First-principles data

Task: estimate the GW (G₀W₀@PBE) result for cubic LaAlO3 (Pm-3m) (-2% biaxial strain in the (001) plane).
Answer: calculated band gap 4.39 eV
In experiments on unstrained LaAlO3 (perovskite), the band gap is 5.6 eV (d-state bandgap).

Task: estimate the r2SCAN result for Ti3Al7 (C2/m) (-3.6% biaxial strain in the (001) plane).
Answer: density of states within about 0.2 eV of the Fermi level 0.434 states/eV per atom, energy relative to the unstrained cell 35.66 meV/atom and mean in-plane stress, positive in tension -10.42 GPa

Q: What does HSE06 give for B2 PdAl (Pm-3m) (-1% uniaxial strain along [111])?
A: The volume is 14.2 Å³/atom.

Q: What does r2SCAN give for the tantalum germanide TaGe (#216)?
A: The volume is 24.6 Å³/atom.

Task: estimate the HSE06 result for NbW₇ intermetallic (#123) (under an applied pressure of 8 GPa).
Answer: density of states within about 0.2 eV of the Fermi level 0.314 states/eV per atom

Q: What does SCAN+rVV10 give for ordered PbS₀.₄Se₀.₄Te₀.₂ (#12) (remark: doubtful: it includes the strain energy of another functional's geometry)?
A: The energy of formation is -0.52 eV/atom.

Task: estimate the r2SCAN+D3(BJ) result for C₆H₁₂N₄O₈Sn (#2).
Answer: energy of formation -0.33 eV/atom

Task: estimate the r2SCAN result for Sc₄La₄Ge₄CN (#65) (+2.4% strain applied along the [100] axis).
Answer: longest distance from Sc to its first shell of neighbours 2.260 Å and mean transverse strain -0.382 %